compound & case & theory & remark & result \\
\hline
Ru(C2H4)Cp(CO)2 adsorbed on Ru(10-15) & - & rev-vdW-DF2 & some starts fell apart, so it may be short-lived & net Bader charge on the adsorbate -1.53 e; work function change on adsorption (one adsorbate per 1.69 nm²) -0.49 eV; highest harmonic wavenumber of the adsorbate 3141 cm-1 \\
adsorbed cyclic CCCCHCH on the IrAl(110) surface exposing both Al and Ir & - & rev-vdW-DF2 & - & net Bader charge on the adsorbate -1.41 e; work function change on adsorption (one adsorbate per 1.02 nm²) -0.23 eV; highest harmonic wavenumber of the adsorbate 3068 cm-1 \\
TiCl$_{4}$ on fluorinated wurtzite ZnO(0001) (5.6 bridging F/nm²) & 0.92 intact molecules per nm² & r2SCAN+rVV10 & partly dissociated, with a bond stretched by over 18%; the slab has an unscreened polarization field; a bond of the surface opens & net Bader charge on the adsorbate -0.28 e; vacuum level shift on adsorption 0.42 eV \\
adsorbed BCl$_{3}$ on clean TiN(100) & 0.86 intact molecules per nm² & r2SCAN+rVV10 & - & net Bader charge on the adsorbate -0.05 e; work function change on adsorption 0.85 eV \\
SiICH$_{3}$(ads) on Si-terminated MoSi$_{2}$(112), tetragonal phase & - & rev-vdW-DF2 & - & net Bader charge on the adsorbate 0.05 e; work function change on adsorption (one adsorbate per 1.24 nm²) 0.04 eV; highest harmonic wavenumber of the adsorbate 3025 cm-1 \\
Mo(CH2CHCH)Cp(CO)2 adsorbed on Mo(110) & - & rev-vdW-DF2 & - & net Bader charge on the adsorbate -2.67 e; work function change on adsorption (one adsorbate per 1.75 nm²) -0.70 eV; highest harmonic wavenumber of the adsorbate 3162 cm-1 \\
BHN(C(CH3)(NCH(CH3)2))(CH(CH3)2) adsorbed on Cu(111) & - & rev-vdW-DF2 & - & net Bader charge on the adsorbate -0.14 e; work function change on adsorption (one adsorbate per 1.41 nm²) -1.33 eV; highest harmonic wavenumber of the adsorbate 3144 cm-1 \\
EtCOOH adsorbed on bare RuO2(110) & 0.85 intact molecules per nm² & r2SCAN+rVV10 & the slab's magnetism is unchecked; the slab's magnetism is probably much exaggerated; at best metastable, as a reacted form is lower in r2SCAN+rVV10 & net Bader charge on the adsorbate 0.07 e; work function change on adsorption -0.61 eV; magnitude of the adsorbate's Hirshfeld spin moment 0.00 μB \\
Sn(NMe2)4 adsorbed on bare cubic TaN(100), distorted & 0.65 intact molecules per nm² & r2SCAN+rVV10 & the thin slab distorts; the surface is metastable, as it has a lower form; at best metastable, as a reacted form is lower in r2SCAN+rVV10 & net Bader charge on the adsorbate -0.20 e; work function change on adsorption -0.56 eV \\
Al(CH$_{2}$CHCH$_{2}$)(N(CH$_{3}$)$_{2}$) adsorbed on Al/Ni-terminated NiAl(110) & - & rev-vdW-DF2 & - & net Bader charge on the adsorbate 0.25 e; work function change on adsorption (one adsorbate per 0.94 nm²) -0.93 eV; highest harmonic wavenumber of the adsorbate 3122 cm-1 \\
atomic H adsorbed on bare WC(0001), ending in W & coverage of 1.14 × 10¹⁴ cm⁻² & r2SCAN+rVV10 & - & net Bader charge on the adsorbate -0.58 e; work function change on adsorption -0.13 eV; magnitude of the adsorbate's Hirshfeld spin moment 0.00 μB \\
MoO(HCl)(NH)Cl adsorbed on the Mo/N-terminated (001) surface of β-Mo$_{2}$N & - & rev-vdW-DF2 & some starts fell apart, so it may be short-lived & net Bader charge on the adsorbate -1.09 e; work function change on adsorption (one adsorbate per 1.08 nm²) -0.26 eV; highest harmonic wavenumber of the adsorbate 3359 cm-1 \\
SiHN(CH3)2 adsorbed on Si-terminated ZrSi2(021) (axes c < a < b) & - & rev-vdW-DF2 & - & net Bader charge on the adsorbate -0.14 e; work function change on adsorption (one adsorbate per 0.92 nm²) -0.80 eV; highest harmonic wavenumber of the adsorbate 3003 cm-1 \\
HNMe2 adsorbed on hydroxylated anatase TiO2(001), with 4.7 terminal OH per nm² & 0.78 intact molecules per nm² & r2SCAN+rVV10 & the real surface's reconstruction is left out; at best metastable, as a reacted form is lower in r2SCAN+rVV10 & net Bader charge on the adsorbate 0.15 e; vacuum level shift on adsorption -0.63 eV \\
acetylacetone (enol) adsorbed on bare monoclinic HfO2(-111) & 0.76 intact molecules per nm² & r2SCAN+rVV10 & at best metastable, as a reacted form is lower in r2SCAN+rVV10 & net Bader charge on the adsorbate -0.10 e; vacuum level shift on adsorption -0.48 eV \\
SiMe4 adsorbed on fluorinated monoclinic ZrO2(-111), with 18.0 F per nm² & 0.75 intact molecules per nm² & r2SCAN+rVV10 & the surface is metastable, as it has a lower form & net Bader charge on the adsorbate 0.05 e; vacuum level shift on adsorption -0.25 eV \\
SiMe3(NEt2) adsorbed on Si(100)-(2×1), with one Cl on each dimer atom & 0.85 intact molecules per nm² & r2SCAN+rVV10 & the gap nearly closes, so it's sensitive to the cell and method & net Bader charge on the adsorbate 0.02 e; vacuum level shift on adsorption -0.08 eV \\
OH on an otherwise clean Ti(0001) surface & 0.84 intact molecules per nm² & r2SCAN+rVV10 & the slab's magnetism is unchecked; the slab's magnetism is probably much exaggerated; at best metastable, as a reacted form is lower in r2SCAN+rVV10; some Bader basins are ill defined & net Bader charge on the adsorbate -0.76 e \\
acac adsorbed on Al/Sc-terminated Al3Sc(111) & acac: acetylacetonate & rev-vdW-DF2 & - & net Bader charge on the adsorbate -1.39 e; work function change on adsorption (one adsorbate per 1.16 nm²) -0.92 eV; highest harmonic wavenumber of the adsorbate 3114 cm-1 \\
atomic I adsorbed on Al-terminated θ-CuAl2(001) precovered with 8.2 Cl per nm² & 1.46 nm² surface supercell & rev-vdW-DF2 & the surface itself rearranges; the layer rearranges into a higher form than its reference, and a lower one may exist & net Bader charge on the adsorbate -0.60 e; work function change on adsorption 0.03 eV; highest harmonic wavenumber of the adsorbate 122 cm-1 \\
AsCl$_{3}$ bound to hydroxylated α-Al$_{2}$O$_{3}$(0001), areal density of bridging OH 15.3/nm² & 0.73 intact molecules per nm² & r2SCAN+rVV10 & - & net Bader charge on the adsorbate -0.04 e; vacuum level shift on adsorption 0.93 eV \\
atomic Si adsorbed on Ni/Si-terminated NiSi(111) precovered with 2.6 Si per nm² & 1.54 nm² surface supercell & rev-vdW-DF2 & - & net Bader charge on the adsorbate 0.12 e; work function change on adsorption 0.02 eV; highest harmonic wavenumber of the adsorbate 234 cm-1 \\
c-[CCHCHCHCH] adsorbed on Al$_{3}$Ta(110) with Al termination & - & rev-vdW-DF2 & - & net Bader charge on the adsorbate -1.49 e; work function change on adsorption (one adsorbate per 1.4 nm²) 0.33 eV; highest harmonic wavenumber of the adsorbate 3123 cm-1 \\
H adsorbed on the Ir(111) surface with 2.5 preadsorbed EtCp ligands per nm² & 1.61 nm² surface supercell & rev-vdW-DF2 & - & net Bader charge on the adsorbate -0.13 e; work function change on adsorption 0.05 eV; highest harmonic wavenumber of the adsorbate 2085 cm-1 \\